The etch step (*Ge)(*GeH)Ge(OH)2 + HF(g) → (*Ge)GeF(OH)2 + *GeH2 (HF breaking the Ge-Ge chain bond; once the site has reacted with 1 H2O) on Ge(110), with one H on each top Ge atom (1.36 nm² cell) was studied in rev-vdW-DF2//r2SCAN+rVV10 (remark: r2SCAN+rVV10 missed its lab check on barriers; a higher saddle may lie on the way), where its intrinsic activation barrier (referenced to the adsorbed reactants) equals 1.67 eV, its E(TS) − E(separated reactants) equals 1.09 eV and its reverse barrier equals 0.76 eV.

Within r2SCAN+rVV10, the etch step (*N)2(*NH)SiF + HF(g) + H2O(g) → (*N)(*NH)SiF2 + *NH + H2O(g) (HF breaking the Si-N back bond (to *N), with H2O as the proton's relay) on β-Si3N4(0001) with surface densities of 6.0 NH2/nm² and 6.0 NH/nm² (1.50 nm² slab cell) (remark: this method missed its lab check on barriers; a barrierless path may exist; a higher saddle may lie on the way; the saddle covers only a later part of the step) is found to have a ΔE‡ relative to the adsorbed state of 1.30 eV and an energy of the transition state relative to the isolated reactants of -0.13 eV.

Within HSE06-D3(BJ)//r2SCAN+rVV10, the reaction O-H* + O-Ni(iPr-amd)* → (O)2Ni* + HiPr-amd (later ligand exchange; following O-H* + Ni(iPr-amd)2 → O-Ni(iPr-amd)* + HiPr-amd; the grafted Ni is bonded to one O of the surface; iPr-amd = N,N'-diisopropylacetamidinato) on amorphous SiO2 with 4.1 OH/nm² (in-plane supercell area 1.45 nm²) (remark: r2SCAN+rVV10 missed its lab check on barriers; may be largely strain; one patch of a glass that a learned potential made) is found to have an activation barrier of 0.20 eV, an Ea,rev (from adsorbed products) of 0.67 eV and a max(Ej − Ei) over all states i and later states j of the reaction path, including the desorbed state of 2.72 eV.

Within HSE06-D3(BJ)//r2SCAN+rVV10, the reaction N2H4(g) → NH2* + NH2* (dissociative adsorption; NH2 goes to the In adatom and NH2 to the N rest atom) at an adatom and the nearest rest atom (bare In and bare N) on clean InN(000-1)-2×2 with In adatoms (1.30 nm² cell) (remark: r2SCAN+rVV10 missed its lab check on barriers) is found to have a transition-state energy relative to the adsorbed state of 1.58 eV, an apparent activation energy (TS relative to the separated reactants) of 0.03 eV and a reverse barrier of 2.59 eV.

The etch step (*Si)(*SiH)2SiH + I(g) → (*Si)(*SiH)2Si• + HI(g) (I• taking H) on H-Si(110) surface with each top Si atom singly terminated (A_cell = 1.25 nm²) was studied in HSE06-D3(BJ)//r2SCAN+rVV10 (remark: this method missed its lab check on barriers; a barrierless path may exist; no saddle was found; semilocal DFT tends to lower or remove radicals' barriers), where its intrinsic activation barrier (referenced to the adsorbed reactants) equals 0.58 eV.

The reaction Sb (adatom) + As (top layer) → Sb (top layer) + As (adatom) (an adatom's exchange into the top layer) on clean InAs (110) (in-plane supercell area 1.57 nm²) was studied in rev-vdW-DF2//r2SCAN+rVV10 (remark: not checked against measurements), where its activation barrier equals 0.69 eV and its reverse activation energy from an intermediate equals 0.48 eV.

The reaction Si-O + HBr → Si-Br + H-O of one molecule with one Si-O bond in amorphous Hf2Si2O5N2 (at one 1.61 Å bond picked for a low transition state, with the attacked Si bonded to 3 O and 1 N, and the leaving O to 2 Si at an angle of 176° to the bond) was studied in r2SCAN+rVV10 (remark: barely checked against measurements; a learned potential made the glass; other bonds change too; probably about 0.2 eV too low, to judge by coupled cluster on molecules; the search is unsure in glasses with a metal; includes the molecule's move from another atom, where it may react more easily; the attacked bond doesn't fully break), where its transition-state energy above the molecule's lowest state beside the bond equals 0.63 eV.

The reaction Si-H + CH3OH → Si-OCH3 + H2 of one molecule with one Si-H bond in hydrogenated amorphous Si network (H12Si108) in which 10% of the atoms are H (at a representative 1.49 Å bond whose attacked Si binds 1 H and 3 Si and whose leaving H binds 1 Si) was studied in r2SCAN+rVV10 (remark: barely checked against measurements; a learned potential made the glass; probably about 0.2 eV too low, to judge by coupled cluster on molecules), where its transition-state energy above the molecule's lowest state beside the bond equals 2.24 eV.